Simulation summary

amorphous Te-Sb-As (24 at.% Sb and 23 at.% As, balance Te) was studied in a learned potential, where its mass density ρm equals 5.773 g/cm³, its atomic density equals 30.48 atoms/nm³ and its average coordination number Z equals 2.947.
Within r2SCAN+rVV10, amorphous lead lanthanum tellurium oxide (Pb0.36La0.14Te0.5O1.57) (remark: a learned potential made the glass) is found to have a material density of 6.583 g/cm³, an elastic modulus of 35.2 GPa, an avg. CN of cations of 4.77, a mean bond length of 2.290 angstrom and a ΔE_form of -1.57 eV per atom.
Within r2SCAN+rVV10, amorphous hafnium barium oxide (Hf0.71Ba0.29O1.71) (remark: a learned potential made the glass) is found to have a material density of 7.798 g/cm³, an elastic modulus of 88.1 GPa, an avg. CN of cations of 6.39, a mean bond length of 2.327 angstrom and a ΔE_form of -3.62 eV per atom.
Within r2SCAN+rVV10, amorphous Si62Al21Ba11Y6 oxide (remark: a learned potential made the glass) is found to have a material density of 2.971 g/cm³, an elastic modulus of 69.2 GPa, an avg. CN of cations of 4.59, a mean bond length of 1.941 angstrom and a ΔE_form of -3.13 eV per atom.
amorphous yttrium tantalum oxide (Y0.71Ta0.29O1.79) was studied in r2SCAN with HSE06's shift (remark: a learned potential made the glass), where its computed Tauc bandgap Eg equals 5.10 eV and its index of refraction at 633 nm equals 2.036.
Within r2SCAN+rVV10, amorphous W13Te87 oxide (remark: a learned potential made the glass) is found to have a material density of 5.793 g/cm³, an elastic modulus of 46.8 GPa, an avg. CN of cations of 4.36, a mean bond length of 1.966 angstrom and a ΔE_form of -1.28 eV per atom.
amorphous IGTO (Sn:In:Ga = 59:27:14) was studied in r2SCAN meta-GGA (remark: a learned potential made the glass), where its static relative permittivity εr equals 15.1.
Within r2SCAN with HSE06's shift, amorphous Se-Te-As-Ge (29 at.% Te, 17 at.% As and 5 at.% Ge, balance Se) (remark: a learned potential made the glass; this method failed a lab check: Tauc gap, between like materials) is found to have a computed Tauc bandgap Eg of 1.14 eV.
amorphous Se-Ge (27 at.% Ge, balance Se) was studied in r2SCAN+rVV10 (remark: a learned potential made the glass), where its material density equals 4.096 g/cm³, its elastic modulus equals 14.2 GPa, its average atomic coordination equals 2.54, its mean bond length equals 2.375 angstrom and its ΔE_form equals -0.164 eV per atom.
amorphous La72Hf28 oxide was studied in r2SCAN meta-GGA (remark: a learned potential made the glass), where its static relative permittivity εr equals 24.7.
Within r2SCAN meta-GGA, amorphous Si36.3Al3.6O24N36 (remark: a learned potential made the glass) is found to have a static relative permittivity εr of 7.33.
amorphous IGTO (Sn:Ga:In = 72:18:10) was studied in r2SCAN+rVV10 (remark: a learned potential made the glass), where its material density equals 6.442 g/cm³, its elastic modulus equals 129 GPa, its avg. CN of cations equals 5.65, its mean bond length equals 2.053 angstrom and its ΔE_form equals -1.78 eV per atom.
Within r2SCAN meta-GGA, amorphous hafnium strontium aluminum oxide (Hf0.58Sr0.3Al0.12O1.64) (remark: a learned potential made the glass) is found to have a static relative permittivity εr of 14.8.
Within r2SCAN+rVV10, amorphous germanium niobium titanium tellurium oxide (Ge0.33Nb0.26Ti0.22Te0.19O2.13) (remark: a learned potential made the glass) is found to have a material density of 4.370 g/cm³, an elastic modulus of 69.5 GPa, an avg. CN of cations of 4.76, a mean bond length of 1.881 angstrom and a ΔE_form of -2.26 eV per atom.
Within r2SCAN meta-GGA, amorphous Si27.4Mg11.8O49.3N11.6 (remark: a learned potential made the glass) is found to have a static relative permittivity εr of 6.46.
Within r2SCAN meta-GGA, amorphous Co-Fe-B-Al (31 at.% Fe, 17 at.% B and 14 at.% Al, balance Co) (remark: a learned potential made the glass) is found to have a material density of 7.038 g/cm³, an average atomic coordination of 12.3, a mean bond length of 2.481 angstrom and a ΔE_form of -0.0477 eV per atom.
amorphous Se-Ge-Te (40 at.% Ge and 8 at.% Te, balance Se) was studied in r2SCAN+rVV10 (remark: a learned potential made the glass), where its material density equals 4.641 g/cm³, its elastic modulus equals 22.5 GPa, its average atomic coordination equals 2.79, its mean bond length equals 2.451 angstrom and its ΔE_form equals -0.145 eV per atom.
amorphous Al-Hf-O (cation ratio Al:Hf = 88:12) was studied in r2SCAN with HSE06's shift (remark: a learned potential made the glass), where its computed Tauc bandgap Eg equals 5.96 eV and its index of refraction at 633 nm equals 1.731.
amorphous tin aluminum indium zinc oxide (Sn0.41Al0.26In0.18Zn0.15O1.63) was studied in r2SCAN meta-GGA (remark: a learned potential made the glass), where its static relative permittivity εr equals 13.8.
amorphous Te-Ge-Si-Sb-Se (15 at.% Ge, 15 at.% Si, 14 at.% Sb and 12.9 at.% Se, balance Te) was studied in r2SCAN+D3 (remark: a learned potential made the glass), where its energy of formation per atom equals -0.0361 eV per atom.
Within r2SCAN with HSE06's shift, amorphous Hf53La27Zr20 oxide (remark: a learned potential made the glass) is found to have a computed Tauc bandgap Eg of 5.36 eV and an index of refraction at 633 nm of 2.089.
amorphous Al-doped Ga2O3 (24 cation % Al) was studied in r2SCAN with HSE06's shift (remark: a learned potential made the glass), where its index of refraction at 633 nm equals 1.848.
Within r2SCAN+rVV10, amorphous hafnium tungsten oxide (Hf0.67W0.33O2.33) (remark: a learned potential made the glass) is found to have a material density of 7.702 g/cm³, an elastic modulus of 87.2 GPa, an avg. CN of cations of 5.85, a mean bond length of 2.023 angstrom and a ΔE_form of -3.11 eV per atom.
amorphous Hf20.5Sc18.9O43N17.6 was studied in r2SCAN meta-GGA (remark: a learned potential made the glass), where its static relative permittivity εr equals 23.3.